Calculated properties

| compound | space group | system | theory | remark | A_iso(¹⁷⁷Hf) [MHz] | dipolar ¹⁷⁷Hf hyperfine coupling constant T (A∥ = a_iso + 2T) [MHz] |
|---|---|---|---|---|---|---|
| HfO2 | Pca21 | C on O's site next to La on Hf's site, charge 0, spin 1/2, on the O site with 4 Hf at a mean 2.18 Å, about C1 symmetry, nucleus: Hf with 7 O at 1.99 to 2.61 Å and 1 C at 2.14 Å, 2.14 Å from the atom with the most spin | r2SCAN on HSE06 geometries | the electron may be partly the host's own; the isotropic part lacks core polarization | -19.9 | 1.00 |
| ZrHfO4 | Pc, #7 | Al replacing Zr adjacent to W replacing Hf, polar orthorhombic phase, Hf and Zr in alternate (001) planes, charge -1, spin 1, about C1 symmetry, nucleus: Hf with 7 O at 2.05 to 2.25 Å, 3.53 Å from the atom with the most spin | HSE | hardly checked against measurements for such a metal; the isotropic part lacks core polarization | 4.73 | 0.31 |
| hafnon (HfSiO4) | - | F replacing O adjacent to F replacing O, charge +1, spin 1/2, about C2 symmetry, nucleus: Hf with 8 O at 2.11 to 2.31 Å, 5.52 Å from the atom with the most spin, mean of 2 alike | r2SCAN on HSE06 geometries | this charge is never the stable one; the isotropic part lacks core polarization | 2.47 | 0.12 |